First-principles data

compound, case, method, remark, shortest bond length between an Mn atom of the adsorbate and an Cu atom of the surface [angstrom], shortest bond length between an N atom of the adsorbate and an Cu atom of the surface [angstrom], largest Δr(Mn–N) upon adsorption [angstrom], largest Δr(C–N) upon adsorption [angstrom], largest change in C–C bond distance upon adsorption [angstrom]
"bis(N,N'-diisopropylacetamidinato)manganese adsorbed on bare Cu(111)", "coverage 0.67 per nm², intact", r2SCAN+rVV10, "partly dissociated, with a bond stretched by over 18%", 2.58, 2.08, 1.189, 0.067, 0.011